Calculated properties

Formula & Space group & Case & Functional & Remark & Result \\
\hline
MgO & Fm-3m & B on Mg's site, net spin 1 μB at charge 0 and 0 μB at charge -1 & HISS & - & ΔQ (0/-1) 4.16 amu^½ Å; maximum ionic displacement between the 0 and -1 charge states 0.64 Å \\
α-cristobalite SiO2(101) surface with 4.9 single silanol groups per nm² & - & band of the bend of OH bonded to Si (mixed with the Si-O stretch of OH bonded to Si; motion of the slab's own bonds; the 2nd highest in wavenumber of 3 such; one mode per cell) at the reacting site before the step Hf-O-H* + TiCl4 → Hf-O-TiCl3* + HCl (earlier: HfCl4 binds at O-H and loses Cl as HCl, then H2O replaces the grafted group's Cl with OH, releasing HCl (three times)), A_cell = 1.6 nm² & rev-vdW-DF2 & not checked against measurements & IIR per cell (E ⊥ surface) 3.3 km/mol \\
gas-phase oxidative addition Rh(EtCp)(CO) + CH4 → RhH(EtCp)(CH3)(CO) & - & - & ωB97M-V//ωB97X-D3(BJ) & - & Eckart tunneling correction factor for the highest transition state at 100 °C 1; Eckart tunneling correction factor for the highest transition state at 200 °C 1; Eckart tunneling correction factor for the highest transition state at 300 °C 1; Eckart tunneling correction factor for the highest transition state at 400 °C 1 \\
adsorbed O2 on clean TiC(100) & - & molecularly adsorbed at 0.82 per nm² & rev-vdW-DF2 & at best metastable, as a reacted form is lower in r2SCAN+rVV10 & min. d(O–Ti), adsorbate O to surface Ti 1.96 Å \\
the gas-phase oxidative addition MoBr4 + CH3CH2I → Mo(C2H5)Br4I & - & - & PBE0-D3(BJ) on a saddle from the learned potential OrbMol-v2 & not checked against measurements; DFT didn't confirm this saddle; backside and radical paths weren't searched & triplet transition-state electronic energy versus separated reactants 158.5 kJ mol⁻¹ \\
m-hafnium oxide & - & oxygen–hafnium divacancy (Va(O)–Va(Hf)), at the O site with 3 Hf neighbors (average distance 2.08 Å), spin moment 0 μB in the -2 charge state and 1 μB in the -3 charge state, with the -3 charge state in a metastable structure & DFT-r2SCAN & the host also self-traps holes; such energies were too low in their lab check & Eem^vert (h⁺ capture, initial q = -3) 3.01 eV \\
a-In-Ga-O (cation ratio In:Ga = 3:1) & - & O atom (bonded to 4 In; 3.71 Å from the defect) at an O vacancy (charge 0; the missing O was bonded to 3 In and 1 Ga; nearest metals In at 1.5 Å, In at 2.4 Å, Ga at 2.5 Å, In at 2.6 Å and In at 2.8 Å) & LAK on r2SCAN geometries & such values missed their lab check; a learned potential made the glass; it may ionize in a larger cell; includes a lasting rearrangement of the glass; the sign means little, as η is near 1 & ¹⁷O quadrupole coupling C_Q (eQV_zz/h) 1.89 MHz \\
a 4-atom Re cluster on bare GaAs(110) & - & - & r2SCAN+rVV10 & this method missed its lab check; reactions weren't searched for, so a lower one may exist & energy of the surface-bond-breaking configuration relative to the lowest-energy intact configuration -2.29 eV \\
bare Mo(110) & - & band of the bend of SiH bonded to four Mo (the lower in wavenumber of 2 such; one mode per cell) at the reacting site after the step SiH2Cl* → SiH2* + Cl* (earlier: SiH2Cl2 dissociates at its bond to Cl), 1.1 nm² cell & r2SCAN+rVV10 & not checked against measurements; the product may have lower forms & IIR per cell (E ⊥ surface) 0.0 km/mol \\
NH2O⁻-mediated Si–Ge bond scission in the SiGe model cluster SiH3-GeH3 in water & - & associative attack at 1 molar etchant, with 3 more water molecules included explicitly & r2SCAN-D4/SMD//B3LYP-D4 & this method missed its lab check; no saddle was found, so a constrained structure stands in for it & Gibbs free energy of TS2 (Si–Ge bond cleavage) relative to the separated reactants at 25 °C 23.2 kJ mol⁻¹ \\
a-InGaZnO4 (6.9 OH/nm²) & - & F atom (in F4Mo; bonded to Mo; accepting an H bond from O; one of 2 alike) of the adsorbed product of the step O-H* + O-MoF5* → (O)2MoF4* + HF (earlier: MoF6 binds at O-H and loses F as HF), adsorbate coverage of 0.86 per nm² & r2SCAN ΔSCF on r2SCAN+rVV10 geometries & not checked against measurements; one small patch, and a learned potential made the glass; the surface is metastable, as it has a lower form; the product may have lower forms; less sure, as electrons probably drifted into a level that the hole pulls down & F 1s XPS chemical shift referenced to the F atom bonded to Mo in the free MoF6 molecule -3.89 eV; final-state component ΔE_final of the F 1s shift from F bonded to Mo in MoF6 gas -1.22 eV \\
h-BN & P63/mmc & C on B's site next to a vacancy of B, at the measured lattice, charge 0, spin 1, about Cs symmetry, nucleus: N with 3 B at 1.44 to 1.46 Å, 2.39 Å from the atom with the most spin & DFT-HSE06 & not fully relaxed & principal component of A(¹⁴N) with the smallest absolute value 5.49 MHz; ¹⁴N HFC principal value Aii (second largest in magnitude) 5.50 MHz; A(¹⁴N) principal value (largest in magnitude) 9.30 MHz; core-polarization correction to the ¹⁴N Fermi-contact hyperfine coupling -1.05 MHz \\
2H-MoSe2 (space group P63/mmc) with Hf replacing 4.17% of the Mo atoms (6.7×10²⁰ cm⁻³) & - & layered bulk, neutral dopants in a periodic supercell, undoped r2SCAN+rVV10 lattice parameters, without SOC & r2SCAN on r2SCAN+rVV10 geometries & not checked against measurements & shift of the valence band maximum on doping, referenced to the host atomic cores 0.104 eV; unfolded weight at the valence band edge Ev 87 %; proportion of the VBM wavefunction residing on Hf 2.8 %; conduction-band shift ΔEc relative to the undoped crystal, aligned at the host cores 0.044 eV; spectral weight retained by the conduction band edge 95 %; fraction of the conduction band edge state on hafnium 0.2 % \\
AlGaSb2 & P-4m2 & Pb substituting for Ga, ordered alloy & DFT-HSE06 & not converged with the cell's size; spin-orbit coupling matters here, and is left out; this method missed its lab check & (+/0) donor level above the valence band 0.90 eV; (+/0) donor level below the conduction band 0.20 eV \\
CuAl2 & I4/mcm & Y migration by the vacancy mechanism, on Al's site, paired with a vacancy of Al & DFT-r2SCAN & not checked against measurements; an upper bound; activation energies built on it missed their lab check & Em in the (110) plane 2.17 eV; upper bound on the migration barrier for three-dimensional diffusion 2.62 eV; highest saddle-point energy for solute jumps, relative to the most stable solute–vacancy pair 1.88 eV \\
cleavage of Si3H8* into SiH3SiH2SiH2* + H* on a tetragonal WSi2(112) slab terminated by Si and pre-covered by 9.6 CO per nm² & - & lateral cell area: 1.24 nm² & harmonic transition-state theory on RPBE//rev-vdW-DF2 & the layer has a lower arrangement that the search missed; the surface itself rearranges; counts from the reactant's rearranged layer; the top may be too high, as its layer is in a higher form than the reactant's; the search may have missed a lower arrangement of the layer; may include a further rebuilding of the surface; the layer is metastable; only an estimate, as no saddle converged & log10 γ (reaction probability per gas-phase collision with the surface, no blocking by the layer, 300 °C) -22.7 \\